Computed values

Task: estimate the r2SCAN result for MnTaO₄ (P-1, No. 2).
Answer: largest atomic moment 3.23 μB, magnetisation 0.00 T and lead of parallel spins over the best other order -23 meV per magnetic atom

Q: What does r2SCAN give for ZnNi2O4 (I41/a)?
A: The largest atomic moment is 0.87 μB, the magnetisation is 0.34 T and the lead of parallel spins over the best other order is 6 meV per magnetic atom.

Q: What does r2SCAN give for FeCo6Al5 (Cmmm)?
A: The largest atomic moment is 3.03 μB, the magnetisation is 0.00 T, the size of the spin polarisation at Fermi level is 0.00 % and the lead of parallel spins over the best other order is -13 meV per magnetic atom.

Q: What does r²SCAN+U+rVV10 give for Li₂Co₃O₆ (Cc, No. 9)?
A: The largest atomic moment is 1.00 μB, the magnetisation is 0.00 T and the lead of parallel spins over the best other order is -5 meV per magnetic atom.

Task: estimate the r2SCAN result for Zr₄CoGa (P4/mcc, No. 124).
Answer: largest atomic moment 0.54 μB, magnetisation 0.00 T, size of the spin polarisation at Fermi level 0.00 % and lead of parallel spins over the best other order -4 meV per magnetic atom

Q: What does r2SCAN give for marcasite LiO2 (Pnnm)?
A: The largest atomic moment is 0.27 μB, the magnetisation is 0.00 T and the lead of parallel spins over the best other order is -19 meV per magnetic atom.

Task: estimate the r²SCAN+U+rVV10 result for BaYbCo₄O₇ (Cc, No. 9).
Answer: largest atomic moment 2.76 μB and magnetisation 0.14 T

Task: estimate the r2SCAN result for Gd₄AsSe₃ (I4/mmm, No. 139).
Answer: largest atomic moment 7.04 μB, magnetisation 0.00 T, size of the spin polarisation at Fermi level 0.00 % and lead of parallel spins over the best other order -39 meV per magnetic atom

Task: estimate the r2SCAN result for Ba₄Zn₃Ga₅ (P-6m2, No. 187) (remark: the magnetic order is undecided).
Answer: largest atomic moment 0.05 μB, magnetisation 0.02 T and size of the spin polarisation at Fermi level 38 %

Task: estimate the r²SCAN+U result for V₃Si₂O₈ (Pc, No. 7).
Answer: largest atomic moment 1.94 μB, magnetisation 0.00 T and lead of parallel spins over the best other order -93 meV per magnetic atom

Q: What does r2SCAN give for Hf9Mo4Fe (P63/mmc) (remark: the magnetic order is undecided)?
A: The largest atomic moment is 0.95 μB, the magnetisation is 0.05 T, the size of the spin polarisation at Fermi level is 9 % and the lead of parallel spins over the best other order is -1 meV per magnetic atom.

Q: What does r²SCAN+U give for Co₃(C₂O₄)(SeO₃)₂ (C2/m, No. 12)?
A: The largest atomic moment is 2.62 μB, the magnetisation is 0.00 T and the lead of parallel spins over the best other order is -11 meV per magnetic atom.